Calculated properties

formula & symmetry & system & functional & remark & result \\
\hline
InSb (F-43m) with Se on 1.56% of the Sb sites (2.3×10²⁰ cm⁻³) & - & periodic array of neutral dopants, at the undoped r2SCAN+rVV10 lattice, no spin-orbit coupling & r2SCAN & not checked against measurements & change in VBM energy due to doping, with the host atom cores as reference -0.031 eV; retained spectral weight at the valence band maximum (VBM) 98 %; proportion of the VBM wavefunction residing on Se 0.4 %; doping-induced conduction band edge shift (aligned at the host cores) -0.100 eV; band-unfolding weight of the CBM state 92 %; proportion of the CBM wavefunction residing on Se 1.1 % \\
4H-SiC & P63mc & Cl on C's site next to P on C's site, 4H polytype, charge -1, spin 1/2, on the hexagonal site of C and the quasi-cubic site of C, about C1 symmetry, nucleus: C with 4 Si at 1.87 to 1.89 Å, 4.42 Å from the atom with the most spin & r2SCAN on HSE06 geometries & probably depends on the cell's size & Voronoi spin population of the atom 0.015 electrons \\